Calculated properties

formula & system & method & remark & result \\
\hline
a-InGaZnO$_4$ cooled at a rate of 270 × 10¹² K/s & In atom (neighbours O at 2.03, 2.04, 2.07 and 2.31 Å; nearest metal In at 3.18 Å; 2.18 Å from the defect) at an O vacancy (charge +1; the missing O was bonded to 1 In, 1 Ga and 2 Zn; nearest metals Ga at 1.9 Å, In at 2.2 Å, Zn at 2.4 Å, Zn at 2.6 Å and Ga at 3.4 Å) & r²SCAN & a learned potential made the glass; this form is never the stable one in HSE06 & net s spin on the atom (in its PAW sphere) 0.012 electrons; net p spin on the atom (in its PAW sphere) 0.012 electrons; net d spin on the atom (in its PAW sphere) 0.006 electrons \\
amorphous mixed oxide of indium, gallium and zinc in the atomic proportions 10:1:1 & In atom (bonded to 5 O at 2.04 to 2.18 Å), defect-free, quenched sample 3 & HSE06 on r2SCAN geometries & such values missed their lab check, which had only other elements; a learned potential made the glass & quadrupole coupling C_Q of ¹¹⁵In 250 MHz \\
baddeleyite (zirconium(IV) oxide) & technetium incorporated on the zirconium sublattice, in its lowest form at each charge & DD-r2SCAN & not checked against measurements & transition level above valence band (+1/0) 2.20 eV; pressure coefficient of the transition level's height above the valence band (+1/0) 38 meV/GPa; pressure coefficient of the transition level's depth below the conduction band (+1/0) -36 meV/GPa \\
V_O near the orthorhombic Hf$_{0.5}$Zr$_{0.5}$O$_2$(100)/amorphous Al$_2$O$_3$ interface & 0.0 Å into the amorphous Al2O3 from interface 1, at a site bonded to 2 Al + 1 Hf + 1 Zr, Fermi level at the VBM of orthorhombic Hf0.5Zr0.5O2, against O2 molecules & HSE & one site in one model; a lower structure may be missing; not checked against measurements & formation energy (charge +2) -2.41 eV \\
bare Ru(0001) & N atom (bonded to 2 C and Mo) of intact adsorbed Mo(NMe2)4, coverage 0.99 per nm² & r2SCAN ΔSCF on r2SCAN+rVV10 geometries & not checked against measurements; the hole is probably overscreened in this small cell; a charge-transfer final state, so the main line may lie higher & core-level N 1s binding-energy shift (relative to N bonded to 2 C and Mo in gaseous Mo(NMe2)4, after adding the adsorbate-free surface's work function) -0.26 eV; final-state (screening) part of the N 1s shift (relative to N bonded to 2 C and Mo in gaseous Mo(NMe2)4, after adding the adsorbate-free surface's work function) -1.99 eV \\
single gas-phase pair of neutral Fe atoms & lowest electronic state found, relative to the separate atoms & scalar-relativistic r2SCAN & not checked against measurements & interaction energy (0.25 Å apart) 7369.0 eV; interaction energy (0.3 Å apart) 4737.1 eV; interaction energy (0.35 Å apart) 3215.8 eV; interaction energy (0.4 Å apart) 2280.4 eV; interaction energy (0.45 Å apart) 1595.4 eV; interaction energy (0.5 Å apart) 1107.8 eV \\
Si$_{0.5}$Ge$_{0.5}$(100)-(2×1):H (one H per dimer atom) & etch step (*Ge)(*GeH)(*Si)SiH + HF(g) → (*Ge)(*GeH)SiHF + *SiH (HF breaking the Si-Si back bond), at the Si that starts bonded to H at 1.49, Si at 2.36, Ge at 2.40 and Ge at 2.45 Å, whose 2.36 Å bond breaks, 1.22 nm² cell & transition-state theory on HSE06-D3(BJ)//r2SCAN+rVV10 & r2SCAN+rVV10 missed its lab check on barriers; one random arrangement of the alloy & log10 of the rate of crossing the barrier in s⁻¹ (from the gas at 1 Torr, per free site, 25 °C) -22.4; log10 of the rate of crossing the barrier in s⁻¹ (from the gas at 1 Torr, per free site, 250 °C) -11.4; log10 of the rate of crossing the barrier in s⁻¹ (from the gas at 1 Torr, per free site, 600 °C) -5.4; log10 of the rate constant of crossing the barrier in s⁻¹ (from the adsorbed state, 25 °C) -16.1; log10 of the rate constant of crossing the barrier in s⁻¹ (from the adsorbed state, 250 °C) -4.0 \\
homogeneous gas reaction WOF$_4$ + SiH$_4$ → W(SiH$_3$)(OH)F$_4$ (addition route) & - & r2SCAN-D4//ωB97X-D3(BJ) & not checked against measurements & reaction enthalpy at 298 K 110.5 kJ/mol \\